With r2SCAN meta-GGA, we obtain for Sc2Fe3Ir [P63/mmc] a reflectivity for light of wavelength 450 nm of 48 %, a reflectivity for light of wavelength 550 nm of 51 %, a reflectivity for light of wavelength 633 nm of 60 % and a reflectivity for light of wavelength 650 nm of 62 %.
With r2SCAN meta-GGA, we obtain for Y6RuIr5 intermetallic [Immm, orthorhombic] a reflectivity for light of wavelength 450 nm of 31 %, a reflectivity for light of wavelength 550 nm of 50 %, a reflectivity for light of wavelength 633 nm of 66 % and a reflectivity for light of wavelength 650 nm of 67 %.
With r2SCAN meta-GGA, we obtain for Nb3V3Rh2 [Pmm2] a reflectivity for light of wavelength 450 nm of 63 %, a reflectivity for light of wavelength 550 nm of 68 %, a reflectivity for light of wavelength 633 nm of 69 % and a reflectivity for light of wavelength 650 nm of 68 %.
Calculations on VMoRh intermetallic [P4/nmm, tetragonal] with r2SCAN meta-GGA yield a reflectivity for light of wavelength 450 nm of 63 %, a reflectivity for light of wavelength 550 nm of 64 %, a reflectivity for light of wavelength 633 nm of 64 % and a reflectivity for light of wavelength 650 nm of 64 %.
With r²SCAN+rVV10, we obtain for HfCl3 [P63/mcm] a reflectivity for light of wavelength 450 nm of 9 %, a reflectivity for light of wavelength 550 nm of 35 %, a reflectivity for light of wavelength 633 nm of 37 % and a reflectivity for light of wavelength 650 nm of 37 %.
With r2SCAN meta-GGA, we obtain for HfAg intermetallic [P4/nmm, tetragonal] a reflectivity for light of wavelength 450 nm of 55 %, a reflectivity for light of wavelength 550 nm of 55 %, a reflectivity for light of wavelength 633 nm of 55 % and a reflectivity for light of wavelength 650 nm of 55 %.
Calculations on Nb5Ir4Pt intermetallic [P4/mmm, tetragonal] with r2SCAN meta-GGA yield a reflectivity for light of wavelength 450 nm of 59 %, a reflectivity for light of wavelength 550 nm of 58 %, a reflectivity for light of wavelength 633 nm of 54 % and a reflectivity for light of wavelength 650 nm of 54 %.
Calculations on La3Ir2Pt2Si4 [Immm] with r2SCAN meta-GGA yield a reflectivity for light of wavelength 450 nm of 39 %, a reflectivity for light of wavelength 550 nm of 40 %, a reflectivity for light of wavelength 633 nm of 47 % and a reflectivity for light of wavelength 650 nm of 48 %.
With r2SCAN meta-GGA, we obtain for ScNi4Cu2 intermetallic [I4/mmm, tetragonal] a reflectivity for light of wavelength 450 nm of 58 %, a reflectivity for light of wavelength 550 nm of 62 %, a reflectivity for light of wavelength 633 nm of 63 % and a reflectivity for light of wavelength 650 nm of 63 %.
Calculations on LaMnO3 [R-3c] with r²SCAN+U yield a reflectivity for light of wavelength 450 nm of 10 %, a reflectivity for light of wavelength 550 nm of 3 %, a reflectivity for light of wavelength 633 nm of 22 % and a reflectivity for light of wavelength 650 nm of 24 %.
Calculations on Pt3In [P63/mmc] with r2SCAN meta-GGA yield a reflectivity for light of wavelength 450 nm of 61 %, a reflectivity for light of wavelength 550 nm of 64 %, a reflectivity for light of wavelength 633 nm of 62 % and a reflectivity for light of wavelength 650 nm of 62 %.
Calculations on the strontium platinum indium silicide SrPt2InSi [P4/nmm, tetragonal] with r2SCAN meta-GGA yield a reflectivity for light of wavelength 450 nm of 55 %, a reflectivity for light of wavelength 550 nm of 56 %, a reflectivity for light of wavelength 633 nm of 62 % and a reflectivity for light of wavelength 650 nm of 63 %.
With r2SCAN meta-GGA, we obtain for LaPt4Sn [F-43m] a reflectivity for light of wavelength 450 nm of 56 %, a reflectivity for light of wavelength 550 nm of 58 %, a reflectivity for light of wavelength 633 nm of 53 % and a reflectivity for light of wavelength 650 nm of 51 %.
Calculations on the manganese carbide Mn3C2 [R-3c, rhombohedral] with r2SCAN meta-GGA yield a reflectivity for light of wavelength 450 nm of 51 %, a reflectivity for light of wavelength 550 nm of 53 %, a reflectivity for light of wavelength 633 nm of 53 % and a reflectivity for light of wavelength 650 nm of 53 %.
With r2SCAN meta-GGA, we obtain for CaPd6Zn5 intermetallic [Cmmm, orthorhombic] a reflectivity for light of wavelength 450 nm of 46 %, a reflectivity for light of wavelength 550 nm of 54 %, a reflectivity for light of wavelength 633 nm of 63 % and a reflectivity for light of wavelength 650 nm of 64 %.
Calculations on UAsSe [P4/nmm] with r2SCAN meta-GGA yield a reflectivity for light of wavelength 450 nm of 32 %, a reflectivity for light of wavelength 550 nm of 30 %, a reflectivity for light of wavelength 633 nm of 43 % and a reflectivity for light of wavelength 650 nm of 46 %.